{"compound": "CsKNpF6", "space_group": "P-31c, No. 163", "method": "r2SCAN+U", "computed smallest direct gap [eV]": 2.96, "computed band gap in the presence of spin-orbit coupling [eV]": 2.76}
{"compound": "Li2SnF6", "space_group": "P-31m, No. 162", "method": "r2SCAN", "heat of formation [eV/atom]": -2.99}
{"compound": "Cu2HgSnTe2S2", "space_group": "Fmm2, No. 42", "method": "r2SCAN+rVV10", "EFG Vzz (Te) [×10²¹ V/m²]": -37.7, "Te-site field-gradient asymmetry parameter": 0.97, "EFG Vzz (S) [×10²¹ V/m²]": 9.33, "S-site field-gradient asymmetry parameter": 0.06, "S NQCC (absolute value) [MHz]": 15.7, "maximum sulfur nuclear quadrupole resonance (NQR) frequency [MHz]": 7.83}
{"compound": "HfNi2Zn", "space_group": "Fm-3m, No. 225", "method": "r2SCAN", "average Bader charge of Hf [e]": 1.58, "average Bader charge of Ni [e]": -0.78, "average Bader charge of Zn [e]": -0.02}
{"compound": "CrPt5", "space_group": "Cmmm", "method": "r2SCAN", "remark": "metallic, and in good metals electrons carry most of the heat", "B/G ratio": 3.06, "longitudinal wave speed cL [km/s]": 4.30, "transverse sound velocity [km/s]": 2.05, "Debye sound velocity vD [km/s]": 2.31, "Debye temperature [K]": 279, "minimal lattice thermal conductivity (k_min) [W/mK]": 0.77}
{"compound": "AgCrUS4", "space_group": "Imma, No. 74", "method": "r2SCAN", "average Bader charge of Ag [e]": 0.48, "average Bader charge of Cr [e]": 1.40, "average Bader charge of U [e]": 2.12, "average Bader charge of S [e]": -1.00}
{"compound": "LaCrO3", "space_group": "Pnma", "method": "r2SCAN+U", "average Bader charge of La [e]": 2.14, "average Bader charge of Cr [e]": 1.86, "average Bader charge of O [e]": -1.33}
{"compound": "CuZr4Se8", "space_group": "F-43m, No. 216", "method": "r2SCAN", "Re εr at 633 nm wavelength": 8.0, "imaginary part of the relative permittivity at 633 nm": 14}